Computed values

Calculations on Ba3GeSe [#161] with r2SCAN+rVV10 yield an E_f of -1.22 eV per atom.
With r2SCAN+U, we obtain for CdCoTc2O6 [#146] an E_f of -1.55 eV per atom.
With r2SCAN+rVV10, we obtain for Pb2GeSiO6 [#148] an E_f of -2.00 eV per atom.
With r2SCAN+rVV10, we obtain for Ag3BiS2Cl2 [R-3m] an E_f of -0.51 eV per atom.
Calculations on Ir2Pt2B [#194] with r²SCAN yield an E_f of -0.11 eV per atom.
Calculations on Cs2BeB2O5 [#44] with r2SCAN+rVV10 yield an E_f of -2.43 eV per atom.
Calculations on Sr2MgMn2Bi2O2 [#139] with r²SCAN yield an E_f of -1.54 eV per atom.
Calculations on thallium lead triiodide (TlPbI3) [#148] with r²SCAN yield an E_f of -0.75 eV per atom.
With HSE, we obtain for delafossite LuAgO2 [R-3m] an E_f of -2.34 eV per atom.
With GGA-PBE, we obtain for potassium tetrafluoroaurate(III) (KAuF4) [#140] an E_f of -1.81 eV per atom.
With GGA-PBEsol, we obtain for HfTi2Ni9 [#194] an E_f of -0.51 eV per atom.
With r²SCAN, we obtain for ordered Hf0.5Zr0.5N [#194] an E_f of -1.91 eV per atom.